Calculated properties

amorphous Al2O3 surface bearing 7.2 OH groups per nm², reaction [C5H7O2]* + Mo(C6H6)2 → [C5H7O2]Mo(C6H6)* + C6H6 at a full inhibitor layer of acetylacetone (enol) (bound by Hacac + OH* → C5H7O2* + H2O; 3.6 per nm²), less one molecule per cell,, surface cell area 1.11 nm², p = 10 Pa
functional: transition-state theory on r²SCAN+rVV10
remark: not checked against measurements; a lower path may exist; an unconfirmed saddle; one patch of a glass that a learned potential made; the slab has a lower form; with estimated vibrations
Arrhenius activation energy of the reaction from the adsorbed state (250 °C): 2.27 eV
log10 of the prefactor of the reaction from the adsorbed state in s⁻¹ (250 °C): 13.5
log10 of the rate constant of the reaction from the adsorbed state in s⁻¹ (250 °C): -8.4
log10 of the reverse rate constant in s⁻¹ (250 °C): 0.1

OH⁻ attack on a SiHF2-GeH3 cluster representing SiGe with Si–Ge bond rupture in aqueous medium, plus 3 explicit H2O, etchant conc. 1 M, proceeding associatively
functional: ωB97M-V/SMD//B3LYP-D4
remark: this method missed its lab check
Gibbs energy of the reactant complex relative to the separated reactants (25 °C): 34.2 kJ/mol
Gibbs energy of the first intermediate relative to the separated reactants (adduct, 25 °C): -58.0 kJ/mol
Gibbs energy of the second transition state relative to the separated reactants (Si-Ge breaks, 25 °C): -29.7 kJ/mol
Gibbs energy of the second intermediate relative to the separated reactants (with the bond broken and a new group on the center, 25 °C): -49.3 kJ/mol
Gibbs energy of the third transition state relative to the separated reactants (H transfer, 25 °C): -47.3 kJ/mol
Gibbs energy of the product complex relative to the separated reactants (25 °C): -159.3 kJ/mol

HfNi3 in R-3m, r2SCAN structure
functional: r²SCAN
ballistic conductance per area (across the (0001) plane): 0.254 ×10¹⁵ S/m²
ballistic conductance per area (across the (10-10) plane): 0.149 ×10¹⁵ S/m²
ballistic conductance per area (across the (11-20) plane): 0.146 ×10¹⁵ S/m²
ballistic conductance per area (across the (10-11) plane): 0.155 ×10¹⁵ S/m²

splitting of surface-bound SiO into adsorbed oxygen and silicon atoms on Al-terminated RuAl(100)
functional: RPBE//rev-vdW-DF2
activation barrier from the adsorbed reactant: 1.00 eV
energy of the transition state relative to the gas-phase reactant: -1.09 eV

atom of sulfur replacing ruthenium at the coincidence interface joining the (110) face of RuAl to the (0001) face of titanium, substituting on the most open Ru site, one solute atom per 1.26 nm², matched at 10:18 surface cells, rotated by 5.3°, Ti strained by -2.2% and -4.2%
functional: r²SCAN
remark: not checked against measurements; an idealized interface, with no sites tried inside the Ti; the solute relaxes over 1 Å off that site
segregation energy from a substitutional site in bulk RuAl (negative if bound): -1.17 eV

amorphous InGaZnO_x (In/Ga/Zn molar ratio 3/1/2), In atom (bonded to 6 O; to 5 O without the defect; 3.78 Å from the defect) at an O vacancy (charge 0; the missing O was bonded to 1 In, 1 Ga and 2 Zn; nearest metals Ga at 1.7 Å, Zn at 1.8 Å, Zn at 1.9 Å, In at 2.6 Å and Ga at 3.3 Å)
functional: r²SCAN
remark: such values missed their lab check, which had only other elements; a learned potential made the glass
quadrupole coupling C_Q of ¹¹⁵In: 264 MHz
field-gradient asymmetry η: 0.68

clean Si(100)-p(2×2) with buckled dimers, intact adsorbed trisilylamine, coverage = 0.85/nm2
functional: r²SCAN on r²SCAN+rVV10 geometries
remark: at best metastable, as a reacted form is lower
shift of the vacuum level by the adsorbate (relative to the adsorbate-free surface): -0.93 eV

(110)Ge/GeO2 structure, mean line of the regular Ge atoms inside the Ge in a stack
functional: PBEsol on HSE06 geometries
remark: one small model of the interface
standard deviation over atoms of the initial-state Ge 2p shift: 0.03 eV